Calculated properties

Experiment gives AgInSe2 (I-42d) a formation enthalpy of -241.8 kJ/mol, or -0.6265 eV/atom. When silver indium diselenide (AgInSe2) (P4/nmm) is calculated with PBEsol, the energy of formation is -0.28 eV per atom. We ran PBEsol on InAlS3 (R3c) and found that its mean electron mass is 0.14 electron masses. When Sn3Si (P-4m2) is calculated with PET-MAD-S 1.6 (machine-learned potential), the shear modulus (Hill average) is 22.94 GPa, the Young's modulus (Hill average) is 59.21 GPa, the energy of mixing from Si and Sn in the Fd-3m structure is 116.3 meV/atom, the Poisson's ratio (Hill average) is 0.290, the longitudinal speed of sound in a polycrystal is 3.899 km/s and the transverse speed of sound in a polycrystal is 2.120 km/s. When the (100) surface of GeSi3 (Fmm2) (11.7 Å film, hydrogen-capped) is calculated with PBE (remark: doubtful: it includes the strain energy of another functional's geometry), the surface energy relative to the bulk and H2 molecules is 0.208 J/m². When the (11-20) surface of iron monoantimonide (FeSb) (P63/mmc) (8.0 Å film) is calculated with PBE, the net moment is 0.99 μB per atom. We ran PBE on substitutional O on the N site (next to 3 Ta and 3 W) in WTa3N4 (P-6m2) (25% O) and found that its density of states within about 0.4 eV of the Fermi level is 0.292 states/eV per atom. We ran MACE-MPA-0 (machine-learned potential) on the (001) PdCo surface (C2/m) (13.1 Å film) and found that its surface energy is 1.70 J/m². When VSbO5 (Pm) is calculated with MACE-MPA-0 (machine-learned potential), the volume is 13.1 Å³ per atom. We ran PBE+D3(BJ) on a sheet of WMoS2Se2 (Pm) (1 layer) (remark: doubtful) and found that its electron affinity is 4.23 eV. We ran LDA on a free-standing 2D crystal of Sb2Se2Te (R3m) (3 layers) (remark: doubtful) and found that its electron affinity is 5.58 eV. We ran SCAN on substitutional Bi on the Cd site (site 2 of 2) in ordered Mg0.25Cd0.5Zn0.25Se (P1) (1 in 8) (remark: doubtful) and found that its net spin moment of the cell is 0.948 μB. Experimentally, BiVO4 (phase not stated) has a refractive index of 2.45 (at 670 nm, mean index). We ran PBEsol on bismuth orthovanadate (BiVO4) (P4/nbm) and found that its mean electronic relative permittivity is 8.028 and its long-wavelength refractive index (mean over directions) is 2.833. When the (100) surface of TiCrO4 (Cmmm) (12.7 Å film) is calculated with PBEsol, the work function is 6.30 eV. When a free-standing 2D crystal of Pt2SnS6 (C2/m) (2 layers) is calculated with r2SCAN+rVV10, the electron affinity is 4.87 eV. When post-perovskite PtCaO3 is calculated with PBE, the calculated widest gap near the Fermi level is 1.155 eV and the calculated gap between filled and empty levels is 1.155 eV. We ran PBEsol on the (111) body-centered cubic potassium metal surface (21.2 Å film) (remark: doubtful: the k-mesh, or the interpolation on it, may be too coarse) and found that its density of states within about 0.2 eV of the Fermi level is 0.872 states/eV per atom.